{"formula": "Be2Zn2Se3S", "sg": "Cm, No. 8", "xc": "r2SCAN", "volume [A^3/atom]": 19.0}
{"formula": "SrBi2ZrO6", "sg": "R3, No. 146", "case": "at 4 GPa", "xc": "AM05", "volume [A^3/atom]": 15.0}
{"formula": "PdCuIn4", "sg": "P4/mmm, No. 123", "xc": "HSE06", "remark": "doubtful", "density of states within about 0.2 eV of the Fermi energy [states/eV per atom]": 0.279}
{"formula": "Zr3SeS5", "sg": "R3, No. 146", "case": "-0.5% biaxial strain in the (0001) plane", "xc": "HSE06+D3", "remark": "without LO-TO splitting", "ω_max(Γ) [1/cm]": 338}